Computed values

Calculations on a Cd-for-Ti substitution in tetragonal TiPbO3 [P4mm, tetragonal] (with the pure elements as reservoirs) with hybrid DFT (HSE06) (remark: a hybrid suits this metal reservoir poorly; not checked against measurements) yield a formation energy with Fermi level in mid gap of 6.76 eV, a most stable charge with Fermi level in mid gap of -2 e, a formation energy with Fermi level at valence band top (charge 0) of 9.28 eV and a formation energy with Fermi level at valence band top (charge -2) of 9.88 eV.
With CCSD(T)//ωB97X-D3(BJ), we obtain for the gas-phase ion-pair formation e⁻ + YCl2(OiPr) → YCl2⁻ + OiPr⁺ (rearranged) + e⁻ (remark: not checked against measurements) a thermochemical threshold energy at 0 K of 9.28 eV.
With DFT (r2SCAN), we obtain for Ir on Al's site in V2AlC [P63/mmc] a magnetic moment of Ir of 0 μB, a relaxation volume of 0.9 Å³, a shortest Ir-V distance of 2.74 Å and a shortest Ir-Al distance of 2.78 Å.
With r2SCAN on HSE06 geometries, we obtain for Hf on Al's site in wurtzite AlN [P63mc] (charge 0, spin 1/2, about Cs symmetry, nucleus: Al with 4 N at 1.87 to 1.90 Å, 5.33 Å from the atom with the most spin, mean of 2 alike) a quadrupole coupling eQVzz/h of ²⁷Al of 2.19 MHz and a net spin on the atom (in its Voronoi cell) of 0.008 electrons.
With rev-vdW-DF2, we obtain for HI* → H* + I* on Cl-precovered Rh(111) (7.0 Cl/nm²) (1.01 nm² cell) (remark: this method missed its lab check on clean surfaces' barriers; an adsorbed state may be short-lived) an activation barrier from the adsorbed reactant of 0.20 eV.
Calculations on interstitial C in Mg3CdTe4 [P-43m] (an ordered alloy) with r2SCAN+rVV10 yield a distance from the C atom to its nearest neighbour, Te (charge +3) of 2.12 Å and a distance from the C atom to its nearest neighbour, Mg (charge -2) of 2.10 Å.
With LC-ωPBE-D3(BJ)/SMD//B3LYP-D4, we obtain for aqueous-phase scission of the silicon–germanium bond in SiH2(GeH3)-GeH3 (a molecular model for SiGe) by the OH⁻ ion (no further explicit waters, etchant at 1 mol/L, associative path) (remark: this method missed its lab check; with so few waters the separated reactants lie too high, so the etchant seems too reactive) a Gibbs energy of the reactant complex relative to the separated reactants (25 °C) of 17.2 kJ/mol, a Gibbs energy of the first transition state relative to the separated reactants (Si-O forms, 25 °C) of 33.3 kJ/mol, a Gibbs energy of the first intermediate relative to the separated reactants (adduct, 25 °C) of -0.8 kJ/mol, a Gibbs energy of the second transition state relative to the separated reactants (Si-Ge breaks, 25 °C) of 5.7 kJ/mol, a Gibbs energy of the second intermediate relative to the separated reactants (with the bond broken and a new group on the center, 25 °C) of -28.2 kJ/mol and a Gibbs energy of the third transition state relative to the separated reactants (H transfer, 25 °C) of -10.7 kJ/mol.
Calculations on adsorbed Al(CH3)3F on Al-terminated Al3Ta(110) carrying 8.6 pre-adsorbed C per nm² (1.4 nm² cell) with r2SCAN+rVV10//rev-vdW-DF2 (remark: the same calculation in rev-vdW-DF2 missed its lab check on clean surfaces; the surface itself rearranges; the layer rearranges into a lower form than its reference; the layer has a lower arrangement that the search missed; may include a further rebuilding of the surface) yield a formation energy (against Al(s), CH4(g), HF(g) and H2(g)) of -2.06 eV.
With LAK on r2SCAN+rVV10 geometries, we obtain for 2H-MoTe2 (P63/mmc) with Br on 1% of the Te sites (2.6×10²⁰ cm⁻³) (bulk layered crystal, periodic array of neutral dopants, at the undoped r2SCAN+rVV10 lattice, site symmetry m, no spin-orbit coupling) (remark: not checked against measurements; another form is close in energy, and other methods may prefer it; other states lie between the host-like edges) a calculated change in the band gap on doping (between the host-like band edges) of 0.009 eV.
With r2SCAN ΔSCF on HSE06 geometries, we obtain for a Hf atom (bonded to 6 O at 2.10 to 2.20 Å; 2.1 Å from the defect's centre; 3.6 Å into the orthorhombic Hf0.5Zr0.5O2 from the interface) at an O vacancy (charge 0; 4.5 Å into the orthorhombic Hf0.5Zr0.5O2 from the interface) in a stack of orthorhombic Hf0.5Zr0.5O2(100) film on an amorphous SiO2 substrate (remark: atoms' shifts narrowly missed their lab check; one small model of the interface; the alloy is an ordered stand-in; the frozen core made Hf's shifts 21% too large in test molecules) a core-level Hf 4f binding-energy shift (relative to the mean line inside the orthorhombic Hf0.5Zr0.5O2 without the defect) of -0.29 eV.
With rev-vdW-DF2, we obtain for B_ad on the (10-10) face of Ru (1.4 B atoms/nm², most stable site) a vibrational frequency of B in the fixed host (lowest of three modes) of 354 cm⁻¹, a vibrational frequency of B in the fixed host (middle of three modes) of 434 cm⁻¹ and a vibrational frequency of B in the fixed host (highest of three modes) of 547 cm⁻¹.
Calculations on an Ar interstitial defect in 2H-MoTe2 [P6_3/mmc, hexagonal] with hybrid DFT (HSE06) (remark: this charge state isn't settled) yield a distance from the Ar atom to its nearest neighbour, Te (charge 0) of 2.96 Å.